Q: What does PBEsol on r²SCAN+rVV10 geometries give for rock-salt CaO with 2 Sr for Ca in 16 formula units (one quasi-random cell, stress-free, space group Fmmm, pseudocubic axes a ≤ b ≤ c) (remark: not checked against measurements)?
A: The mean Born effective charge of Sr along a is 2.50 e, the mean Born effective charge of Sr along b is 2.50 e, the mean Born effective charge of Sr along c is 2.48 e, the mean Born effective charge of Ca along a is 2.35 e, the mean Born effective charge of Ca along b is 2.35 e and the mean Born effective charge of Ca along c is 2.36 e.

Q: What does PBEsol give for polar orthorhombic (Pca21) Hf0.5Zr0.5O2 with La on 6.25% of the cation sites, Y on 6.25% of the cation sites and compensating vacancies on 3.12% of the O sites (stress-free, one quasi-random Hf14Zr14La2Y2O62 cell, single domain, axis 1 the long one and 3 along the polarization as counted from fluorite) (remark: not checked against measurements)?
A: The elastic constant C11 is 320 GPa, the elastic constant C22 is 355 GPa, the elastic constant C33 is 360 GPa, the elastic constant C23 is 130 GPa, the elastic constant C13 is 118 GPa and the elastic constant C12 is 135 GPa.

Q: What does r²SCAN+rVV10 with PBEsol's Born charges and ε∞ give for perovskite BaZrO3 with 1 La for Ba and 1 Na for Ba in 8 formula units (lowest arrangement found, stress-free, space group P-4m2, pseudocubic axes a ≤ b ≤ c, single domain at 0 K and fixed strain) (remark: not checked against measurements)?
A: The permittivity between fields of ±1 MV/cm (along c) is 62.2, the polarization induced by 1 MV/cm (along c) is 5.42 μC/cm² and the energy density stored at 1 MV/cm (along c) is 2.73 J/cm³.

Task: estimate the finite-field PBEsol result for those unreacted Si-H bonds that were held in place (1 per cell) around the step N-H* + HfCl4 → N-HfCl3* + HCl on Si(100)-2×1 saturated with one NH2 and one H per dimer (NH2 groups aligned on one side of the row) (1.2 nm² per periodic cell) (remark: not checked against measurements; each bond is taken as a local mode).
Answer: summed infrared intensity of their stretches (before the step, field normal to the surface) 17 km/mol

Task: estimate the r2SCAN result for Cr at the Ru(0001)/TiN(111) coincidence interface with N-terminated TiN (areal solute density 1/1.01 nm⁻², commensurate 16:13 surface cells, θ = 13.9°, ε(TiN) = 0.3%, 0.3%) (remark: not checked against measurements; an idealized interface, with no sites tried inside the TiN).
Answer: free-surface segregation energy from a substitutional site in bulk Ru (negative if bound) (solute on the TiN fracture surface) -1.47 eV

Task: estimate the optB88-vdW//rev-vdW-DF2 result for the reaction Sc(MeCp)* → Sc(cyclo[C(CH2)CHCHCHCH])* + H* on Sc/Si-terminated ScSi(010) (axes c < a < b) (remark: the same calculation in rev-vdW-DF2 missed its lab check; the barrier may be too low, as DFT didn't follow the whole path).
Answer: activation barrier from the adsorbed reactant 0.48 eV

Q: What does RPBE on r²SCAN geometries give for Ag at an Ti site in a-Ru50Ti50 (average over sites) (remark: the same calculation in r2SCAN missed its lab check; a learned potential made the glass; only 1 site gave a value; sites were chosen for an easy hop of the host's atom)?
A: The activation energy of the vacancy hop relative to Ti's own (barrier difference less binding) is -0.48 eV.

Task: estimate the PBE0-D3(BJ)/SMD//B3LYP-D4 result for aqueous-phase acidic hydrolysis of the silicon–nitrogen bond by H3O⁺ in silicon nitride modeled as the SiF3-NHSiH3 cluster (microsolvated by 4 extra waters, 1 mol/L etchant, associative route) (remark: this method missed its lab check; the change with temperature is unreliable; probably too high, as the hydronium must stay beside the bond; ωB97M-V's Si-N barriers are far below those from measured etch rates).
Answer: log10 of the Eyring rate per bond in s⁻¹ (80 °C, 1 mol/L of etchant) 5.2 and log10 of the Eyring rate per bond in s⁻¹ (160 °C, 1 mol/L of etchant) 4.9